compound  symmetry  case  method  κl,avg at T = 600 K (r²SCAN) [W/(m·K)]  minimum over directions of the lattice thermal conductivity κl at 600 K from r2SCAN Boltzmann transport [W/(m·K)]  r2SCAN Boltzmann-transport lattice thermal conductivity anisotropy (highest/lowest direction) at 600 K  r2SCAN BTE mode-averaged phonon linewidth normalized by frequency at 600 K [%]  ratio of coherence conductivity κc to total lattice thermal conductivity κL at 600 K (BTE with the r2SCAN functional) [%]
rhombohedral LaAlO3  R-3c, No. 167  temperature: 600  Boltzmann equation in r²SCAN  5.5  5.24  1.15  4.60  18.00
α-Al2O3  R-3c, No. 167  temperature: 600  Boltzmann equation in r²SCAN  15.9  15.47  1.07  1.70  7.00
SrLa2Nb2WO12  C2/c, No. 15  temperature: 600  Boltzmann equation in r²SCAN  1.18  1.13  1.10  7.64  63.30